Simulation summary

* gaseous Ga(O)Me, name: methyloxogallium: binary-encounter-Bethe (BEB) theory on Hartree-Fock orbitals with an ωB97M-V threshold (remark: not checked against measurements) electron-impact ionization rate coefficient (Maxwellian electrons, kT = 2 eV) 2.7e-16 m³/s, electron-impact ionization rate coefficient (Maxwellian electrons, kT = 3 eV) 1.9e-15 m³/s, electron-impact ionization rate coefficient (Maxwellian electrons, kT = 5 eV) 1.1e-14 m³/s, electron-impact ionization rate coefficient (Maxwellian electrons, kT = 10 eV) 5.4e-14 m³/s
* gaseous NH3, name: ammonia: binary-encounter-Bethe (BEB) theory on Hartree-Fock orbitals with an ωB97M-V threshold (remark: not checked against measurements) electron-impact ionization rate coefficient (Maxwellian electrons, kT = 2 eV) 5.7e-17 m³/s, electron-impact ionization rate coefficient (Maxwellian electrons, kT = 3 eV) 5e-16 m³/s, electron-impact ionization rate coefficient (Maxwellian electrons, kT = 5 eV) 3.5e-15 m³/s, electron-impact ionization rate coefficient (Maxwellian electrons, kT = 10 eV) 1.9e-14 m³/s
* gaseous RuI2(CO), name: carbonyldiiodoruthenium: binary-encounter-Bethe (BEB) theory on Hartree-Fock orbitals with an ωB97M-V threshold (remark: not checked against measurements; Hartree-Fock's electronic state may differ from DFT's) electron-impact ionization rate coefficient (Maxwellian electrons, kT = 2 eV) 7.7e-16 m³/s, electron-impact ionization rate coefficient (Maxwellian electrons, kT = 3 eV) 5.6e-15 m³/s, electron-impact ionization rate coefficient (Maxwellian electrons, kT = 5 eV) 3.1e-14 m³/s, electron-impact ionization rate coefficient (Maxwellian electrons, kT = 10 eV) 1.4e-13 m³/s
* gaseous SiHFClBr, name: bromochlorofluorosilane: binary-encounter-Bethe (BEB) theory on Hartree-Fock orbitals with an ωB97M-V threshold (remark: not checked against measurements) electron-impact ionization rate coefficient (Maxwellian electrons, kT = 2 eV) 1.4e-16 m³/s, electron-impact ionization rate coefficient (Maxwellian electrons, kT = 3 eV) 1.5e-15 m³/s, electron-impact ionization rate coefficient (Maxwellian electrons, kT = 5 eV) 1.2e-14 m³/s, electron-impact ionization rate coefficient (Maxwellian electrons, kT = 10 eV) 6.6e-14 m³/s
* gaseous Ge(vinyl)2, name: divinylgermanium: binary-encounter-Bethe (BEB) theory on Hartree-Fock orbitals with an ωB97M-V threshold (remark: not checked against measurements) electron-impact ionization rate coefficient (Maxwellian electrons, kT = 2 eV) 7.6e-16 m³/s, electron-impact ionization rate coefficient (Maxwellian electrons, kT = 3 eV) 4.8e-15 m³/s, electron-impact ionization rate coefficient (Maxwellian electrons, kT = 5 eV) 2.5e-14 m³/s, electron-impact ionization rate coefficient (Maxwellian electrons, kT = 10 eV) 1.1e-13 m³/s
* gaseous Pt(CO)2, name: dicarbonylplatinum: binary-encounter-Bethe (BEB) theory on Hartree-Fock orbitals with an ωB97M-V threshold (remark: not checked against measurements; Hartree-Fock's electronic state may differ from DFT's) electron-impact ionization rate coefficient (Maxwellian electrons, kT = 2 eV) 4.1e-16 m³/s, electron-impact ionization rate coefficient (Maxwellian electrons, kT = 3 eV) 2.8e-15 m³/s, electron-impact ionization rate coefficient (Maxwellian electrons, kT = 5 eV) 1.6e-14 m³/s, electron-impact ionization rate coefficient (Maxwellian electrons, kT = 10 eV) 7.7e-14 m³/s
* gaseous HfH3, name: hafnium trihydride: binary-encounter-Bethe (BEB) theory on Hartree-Fock orbitals with an ωB97M-V threshold (remark: not checked against measurements; Hartree-Fock's electronic state may differ from DFT's) electron-impact ionization rate coefficient (Maxwellian electrons, kT = 2 eV) 4.7e-16 m³/s, electron-impact ionization rate coefficient (Maxwellian electrons, kT = 3 eV) 2.9e-15 m³/s, electron-impact ionization rate coefficient (Maxwellian electrons, kT = 5 eV) 1.5e-14 m³/s, electron-impact ionization rate coefficient (Maxwellian electrons, kT = 10 eV) 6.3e-14 m³/s
* gaseous NbEtF4, name: ethyltetrafluoroniobium: binary-encounter-Bethe (BEB) theory on Hartree-Fock orbitals with an ωB97M-V threshold (remark: not checked against measurements; Hartree-Fock's electronic state may differ from DFT's) electron-impact ionization rate coefficient (Maxwellian electrons, kT = 2 eV) 8.1e-17 m³/s, electron-impact ionization rate coefficient (Maxwellian electrons, kT = 3 eV) 8.6e-16 m³/s, electron-impact ionization rate coefficient (Maxwellian electrons, kT = 5 eV) 7.7e-15 m³/s, electron-impact ionization rate coefficient (Maxwellian electrons, kT = 10 eV) 5.5e-14 m³/s
* gaseous WSF3, name: trifluorosulfidotungsten: binary-encounter-Bethe (BEB) theory on Hartree-Fock orbitals with an ωB97M-V threshold (remark: not checked against measurements; Hartree-Fock's electronic state may differ from DFT's) electron-impact ionization rate coefficient (Maxwellian electrons, kT = 2 eV) 1.9e-16 m³/s, electron-impact ionization rate coefficient (Maxwellian electrons, kT = 3 eV) 1.5e-15 m³/s, electron-impact ionization rate coefficient (Maxwellian electrons, kT = 5 eV) 1e-14 m³/s, electron-impact ionization rate coefficient (Maxwellian electrons, kT = 10 eV) 5.6e-14 m³/s
* gaseous CoF2(NH2), name: amidodifluorocobalt: binary-encounter-Bethe (BEB) theory on Hartree-Fock orbitals with an ωB97M-V threshold (remark: not checked against measurements; Hartree-Fock's electronic state may differ from DFT's) electron-impact ionization rate coefficient (Maxwellian electrons, kT = 2 eV) 5.6e-17 m³/s, electron-impact ionization rate coefficient (Maxwellian electrons, kT = 3 eV) 5.6e-16 m³/s, electron-impact ionization rate coefficient (Maxwellian electrons, kT = 5 eV) 4.7e-15 m³/s, electron-impact ionization rate coefficient (Maxwellian electrons, kT = 10 eV) 3.2e-14 m³/s
* gaseous IrOF3, name: trifluorooxoiridium: binary-encounter-Bethe (BEB) theory on Hartree-Fock orbitals with an ωB97M-V threshold (remark: not checked against measurements; Hartree-Fock's electronic state may differ from DFT's) electron-impact ionization rate coefficient (Maxwellian electrons, kT = 2 eV) 2.9e-17 m³/s, electron-impact ionization rate coefficient (Maxwellian electrons, kT = 3 eV) 3.8e-16 m³/s, electron-impact ionization rate coefficient (Maxwellian electrons, kT = 5 eV) 4e-15 m³/s, electron-impact ionization rate coefficient (Maxwellian electrons, kT = 10 eV) 3.2e-14 m³/s
* gaseous RuOBr4, name: tetrabromooxoruthenium: binary-encounter-Bethe (BEB) theory on Hartree-Fock orbitals with an ωB97M-V threshold (remark: not checked against measurements; Hartree-Fock's electronic state may differ from DFT's) electron-impact ionization rate coefficient (Maxwellian electrons, kT = 2 eV) 4.8e-16 m³/s, electron-impact ionization rate coefficient (Maxwellian electrons, kT = 3 eV) 4.2e-15 m³/s, electron-impact ionization rate coefficient (Maxwellian electrons, kT = 5 eV) 2.8e-14 m³/s, electron-impact ionization rate coefficient (Maxwellian electrons, kT = 10 eV) 1.4e-13 m³/s
* gaseous GaMe2(OMe), name: methoxodimethylgallium: binary-encounter-Bethe (BEB) theory on Hartree-Fock orbitals with an ωB97M-V threshold (remark: not checked against measurements) electron-impact ionization rate coefficient (Maxwellian electrons, kT = 2 eV) 2.4e-16 m³/s, electron-impact ionization rate coefficient (Maxwellian electrons, kT = 3 eV) 2.1e-15 m³/s, electron-impact ionization rate coefficient (Maxwellian electrons, kT = 5 eV) 1.5e-14 m³/s, electron-impact ionization rate coefficient (Maxwellian electrons, kT = 10 eV) 8.3e-14 m³/s
* gaseous SI2, name: sulfur diiodide: binary-encounter-Bethe (BEB) theory on Hartree-Fock orbitals with an ωB97M-V threshold (remark: not checked against measurements) electron-impact ionization rate coefficient (Maxwellian electrons, kT = 2 eV) 7.5e-16 m³/s, electron-impact ionization rate coefficient (Maxwellian electrons, kT = 3 eV) 5.2e-15 m³/s, electron-impact ionization rate coefficient (Maxwellian electrons, kT = 5 eV) 2.8e-14 m³/s, electron-impact ionization rate coefficient (Maxwellian electrons, kT = 10 eV) 1.2e-13 m³/s
* gaseous HfCl2Br2, name: dibromodichlorohafnium: binary-encounter-Bethe (BEB) theory on Hartree-Fock orbitals with an ωB97M-V threshold (remark: not checked against measurements; Hartree-Fock's electronic state may differ from DFT's) electron-impact ionization rate coefficient (Maxwellian electrons, kT = 2 eV) 2.7e-16 m³/s, electron-impact ionization rate coefficient (Maxwellian electrons, kT = 3 eV) 2.8e-15 m³/s, electron-impact ionization rate coefficient (Maxwellian electrons, kT = 5 eV) 2.1e-14 m³/s, electron-impact ionization rate coefficient (Maxwellian electrons, kT = 10 eV) 1.2e-13 m³/s
* gaseous SiH2(SH), name: dihydrido(sulfanyl)silicon: binary-encounter-Bethe (BEB) theory on Hartree-Fock orbitals with an ωB97M-V threshold (remark: not checked against measurements) electron-impact ionization rate coefficient (Maxwellian electrons, kT = 2 eV) 4.5e-16 m³/s, electron-impact ionization rate coefficient (Maxwellian electrons, kT = 3 eV) 2.9e-15 m³/s, electron-impact ionization rate coefficient (Maxwellian electrons, kT = 5 eV) 1.6e-14 m³/s, electron-impact ionization rate coefficient (Maxwellian electrons, kT = 10 eV) 7e-14 m³/s